First-principles data

crystal & symmetry & system & method & remark & result & experimental value \\
\hline
LaFe2O6 & P-31m & - & r²SCAN & - & strain at the best simple match to Ni(111) that keeps its symmetry 0.3 % & - \\
Ni$_{4}$ScB & P-6m2 & - & r²SCAN & - & density 6.97 g/cm³; energy above competing phases 219 meV/atom; cohesive energy 5.05 eV/atom; states at Fermi level 0.73 per eV per atom & - \\
K$_{6}$MoO$_{7}$SF$_{4}$ & P3m1 & - & r²SCAN & - & volume 17 Å³/atom & - \\
BaLaMgO$_{5}$B & P4bm & - & HSE06 & - & calculated least direct gap 5.52 eV & - \\
SrZn(CO3)2 & P-4n2 & - & r²SCAN & - & electronic permittivity by r2SCAN 2.57 & - \\
full-Heusler SnTiFe$_{2}$ & - & - & r²SCAN & - & calculated band gap 0.0 eV & - \\
Os$_{2}$TiHfP$_{2}$ & P-62m & - & r²SCAN & - & strain at the best match to AlN(0001) that keeps its symmetry 1.5 %; smallest cell that fits AlN(0001) within 2% 33 Å²; strain at the best simple match to AlN(0001) 1.5 % & - \\
CrLaTeO$_{6}$ & P312 & - & r²SCAN & - & volume 13 Å³/atom & - \\
lithium iron(III) oxide & P-4n2 & - & r2SCAN+U & - & largest atomic moment 3.95 μB; magnetisation 0.00 T; lead of parallel spins over the best other order -196 meV per magnetic atom & LiFeO2 (tetragonal, I41/amd): ordered moment = 4.5 μB (for Fe, 77 K) \\
manganese silicon nitride & Pna2$_{1}$ & - & r²SCAN & - & density 4.31 g/cm³; cohesive energy 5.41 eV/atom & density = 4.22 g/cm³ (β-NaFeO2 type, directly measured, not X-ray) \\
SnZnNiMn$_{6}$ & Imm2 & - & r²SCAN & - & formation energy -0.1 eV/atom & - \\
Ba2AlF7 & P4/nmm & - & r²SCAN & - & volume 15 Å³/atom & - \\
silver ferrite & I-42d & - & r2SCAN+U & - & density 5.86 g/cm³; energy above competing phases 83 meV/atom & AgFeO2 (delafossite, R-3m): density = 6.39 g/cm³ (single crystal, Berman balance in toluene) \\
Sr2TcO4 & I4/mmm & - & r²SCAN & - & density 5.73 g/cm³; energy above competing phases -19 meV/atom; cohesive energy 5.65 eV/atom & - \\
RhHf & Pm-3m & - & PBEsol & - & shear modulus 22 GPa; Young's modulus 64 GPa & - \\
Al$_{3}$Co$_{2}$Mn$_{5}$ & P4/mmm & - & r²SCAN & - & largest atomic moment 3.80 μB; magnetisation 0.00 T; size of the spin polarisation at Fermi level 0.0 %; lead of parallel spins over the best other order -180 meV per magnetic atom & - \\
lithium hafnate & C2/c & - & HSE06 & - & calculated least direct gap 6.10 eV & - \\
Sn$_{3}$Fe$_{4}$V$_{2}$Ti$_{3}$ & P-3m1 & - & r²SCAN & the magnetic order is undecided & largest atomic moment 2.64 μB; magnetisation 0.00 T; size of the spin polarisation at Fermi level 0.0 % & - \\
Co$_{15}$Ca$_{2}$Br$_{2}$ & P-3 & - & r²SCAN & - & strain at the best simple match to hexagonal BN(0001) that keeps its symmetry 2 % & - \\
cubic TcSrO$_{3}$ & - & - & r²SCAN & - & magnetic moment 0.0 μB/atom & - \\
Ni$_{7}$Cu$_{2}$O$_{9}$ & I4/mmm & - & r²SCAN & - & formation energy -1.0 eV/atom & - \\
Co$_{15}$La$_{2}$Br$_{2}$ & P-3 & transition: Curie & PBE force theorem, mean field & - & mean-field Curie temperature by the force theorem 1449 K & - \\
LiCsCl$_{2}$ & P4/nmm & - & r²SCAN & - & density 3.07 g/cm³; energy above competing phases 7 meV/atom; cohesive energy 3.38 eV/atom & - \\
lithium chloride & P6$_{3}$mc & - & HSE06 & - & calculated least direct gap 7.36 eV & LiCl (Fm-3m): band gap = 9.5 eV (approximate, exciton absorption not clearly separated, optical absorption) \\
FeMn$_{2}$NaO$_{4}$ & I-42m & - & r²SCAN & - & density 4.07 g/cm³; cohesive energy 4.79 eV/atom & - \\
ZnNiMn & P4mm & - & r²SCAN & - & magnetic moment 1.5 μB/atom & - \\
Mn$_{4}$AsP$_{3}$ & P-6m2 & - & r²SCAN & - & strain at the best simple match to GaAs(111) that keeps its symmetry 0.7 % & - \\
Cr$_{2}$O & C222 & - & r²SCAN & - & largest atomic moment 2.57 μB; magnetisation 0.00 T; lead of parallel spins over the best other order -644 meV per magnetic atom & - \\
CsSrP & P4/nmm & - & HSE06 & - & calculated band gap 1.9 eV & - \\
Be2CoS3 & I-4m2 & - & r2SCANh & - & formation energy -1.1 eV/atom & - \\
wurtzite manganese(II) oxide & P6$_{3}$mc & - & PBE+U & - & largest atomic moment 4.06 μB; magnetisation 0.00 T; lead of parallel spins over the best other order -114 meV per magnetic atom & MnO (Fm-3m): ordered moment = 4.58 μB (for Mn) \\
CsCl-type WTa & - & partner: sapphire(0001) & r²SCAN & - & work of adhesion to sapphire(0001) by r2SCAN 3.01 J/m² & - \\